First-principles data

zinc-blende gallium arsenide, Te replacing As adjacent to Te replacing As
functional: hybrid DFT (HSE06)
remark: shallow levels aren't counted
sole stable charge state q: 2 e

CuAu-I ordered InGaAs2 (space group P-4m2), Si on In's site, an ordered alloy
functional: hybrid DFT (HSE06)
remark: shallow levels aren't counted
sole stable charge state q: 1 e

diamond cubic silicon, substitutional N dopant adjacent to interstitial N
functional: hybrid DFT (HSE06)
remark: shallow levels aren't counted
sole stable charge state q: 0 e

c-indium oxide, Ge replacing In adjacent to Ge replacing In
functional: hybrid DFT (HSE06)
remark: shallow levels aren't counted
sole stable charge state q: 2 e

monoclinic gallium oxide, Cl replacing O adjacent to Hf replacing Ga
functional: hybrid DFT (HSE06)
remark: shallow levels aren't counted
sole stable charge state q: 2 e

diamond-cubic Ge (space group Fd-3m), Si on Ge's site next to interstitial O
functional: hybrid DFT (HSE06)
remark: shallow levels aren't counted
sole stable charge state q: 0 e

zinc-blende SiGe (space group F-43m), As on Si's site, an ordered alloy
functional: hybrid DFT (HSE06)
remark: shallow levels aren't counted
sole stable charge state q: 1 e

zincite (zinc oxide), Mg replacing Zn adjacent to a native Zn interstitial
functional: hybrid DFT (HSE06)
remark: Mg_Zn–Zn_i(+2) has rearranged away from the named sites; shallow levels aren't counted
sole stable charge state q: 2 e

α-gallium nitride, B replacing Ga adjacent to Sn replacing Ga
functional: hybrid DFT (HSE06)
remark: shallow levels aren't counted
sole stable charge state q: 1 e